Calculated properties

Crystal & Space group & System & Functional & Remark & Result & expt. \\
\hline
Rh2O3(II)-type gallia & - & - & DSH & - & calculated band gap 5.41 eV & Ga2O3 (β, C2/m): band gap = 4.85 eV \\
TaRu3Co2 & P-6m2 & - & PBEsol+SOC & - & near-Fermi-level density of states (DOS, window half-width ≈ 0.2 eV) 1.200 states/eV per atom; largest local magnetic moment (spin contribution) 1.105 μB; maximum absolute m_orb over all atomic sites 0.066 μB & - \\
AuAl & P-6m2, No. 187 & - & r2SCAN meta-GGA & without LO-TO splitting & maximum zone-center phonon frequency (no LO-TO splitting) 238 cm^-1 & - \\
TiGa2Al & I-4m2, No. 119 & - & DFT (PBEsol) & - & lowest zone-center optical phonon frequency (negative if imaginary) 124.8 cm^-1; phonon resistivity ρph perpendicular to c at T = 300 K 10.48 uOhm cm; phonon-limited resistivity along the c axis at 300 K 12.17 uOhm cm; electron-phonon coupling strength λ 0.194; average distance an electron travels between collisions at 300 K 13.60 nm & - \\
Ga4NP2Sb & P-4m2, No. 115 & - & HSE03 & - & single-crystal elastic constant C33 126.8 GPa; single-crystal elastic constant C44 60.00 GPa; isotropic Poisson ratio (VRH) 0.258; empirical-model Hv 7.733 GPa; longitudinal sound velocity vl (polycrystalline) 5.573 km s⁻¹; shear sound speed (polycrystalline) 3.184 km s⁻¹ & - \\
ZrWTi2Si4 & Pm, No. 6 & - & r2SCAN meta-GGA & - & a 5.034 Å; lattice constant b 3.710 Å; length of lattice vector c 6.520 Å; volumetric mass density 6.590 g/cm3; average nearest-neighbor distance 2.493 Å; angle between the a and c axes of the conventional cell 91.41 deg & - \\
In4BSb5 & R3m, No. 160 & - & SCAN+rVV10 & - & volume 31.1 Å3/atom & - \\
Rb2MgO2 & Ibam & - & SevenNet-0 (machine-learned potential) & - & volume 19.9 Å3/atom & - \\
BaAg2HfSe4 & I222, No. 23 & - & DFT (PBEsol) & - & Debye temperature from elastic constants 134.5 K & - \\
TiTa2Nb3 & P4/mmm, No. 123 & -1.5% uniaxial strain parallel to [110] & r2SCAN meta-GGA & - & near-Fermi-level density of states (DOS, window half-width ≈ 0.2 eV) 1.613 states/eV per atom; strain energy Es 1.133 meV atom⁻¹; applied uniaxial stress (σ > 0 for tension) -1.366 GPa & - \\
In4As3P & Pm-3m, No. 221 & - & HSE06 hybrid DFT & - & calculated band gap 0.00 eV & - \\
Au2CuSn & R3m, No. 160 & -1.5% (10-10) biaxial strain & SG4 & doubtful & strain energy Es 1.162 meV atom⁻¹ & - \\